[mBEEF] Fe4Co4PtNi in P4mm, #99, Mo_Fe (site 1 of 4), 1 in 16 (remark: doubtful): M_tot per cell = 78.34 Bohr magnetons
[HSE] (001) Ag8Sn surface in I4/mmm, #139, 6.1 Å film: calculated VBM–CBM gap = 0.00 eV
[mBEEF] (001) SrHN surface in Cmcm, #63, 10.8 Å film: CBM depth below vacuum = 1.38 eV
[HSE] In2Ga4PAs5 in Cm, neutral As vacancy (site 3 of 5), 36-atom cell (remark: doubtful): M_tot per cell = 0.500 Bohr magnetons, largest local spin magnetic moment μ_spin = 0.063 Bohr magnetons
[HSE] Ta2VRu5 in Pbam: electronic density of states near the Fermi level (within about 0.4 eV) = 0.315 states/eV per atom
[SOGGA] La2BiS in R-3m, #166: electronic density of states near the Fermi level (within about 0.2 eV) = 0.505 states/eV per atom, mean Fermi speed = 4.500 10⁵ m/s
[r²SCAN] Cr6GaGe in Pm-3, #200, Pb_Ga, 1 in 4: electronic density of states near the Fermi level (within about 0.4 eV) = 0.729 states/eV per atom
[HISS] HfZrCuSi4, (001)-oriented slab, about 7 Å thick (on the ordered crystal's own axes), with Zn for the outermost Cu: calculated VBM–CBM gap = 0.00 eV
[r²SCAN] (010) PdAg4Sn surface in C2/m, #12, 4.3 Å film: surface energy = 0.89 J m-2
[CAM-B3LYP] C40 CrSi2: calculated widest band gap in the vicinity of the Fermi level = 4.169 eV, calculated energy separation between the highest filled and lowest empty states = 4.169 eV; vs expt.: band gap 0.3 eV (300 K)
[LDA] Cu2HgSnSeTe3 in Cm, #8, As_Se, 1 in 4 (remark: doubtful: it includes the strain energy of another functional's geometry): substitution energy E_sub = 0.70 eV
[r2SCAN+rVV10] GaAl3P3As in Cm, #8: calculated widest band gap in the vicinity of the Fermi level = 1.727 eV, calculated energy separation between the highest filled and lowest empty states = 1.727 eV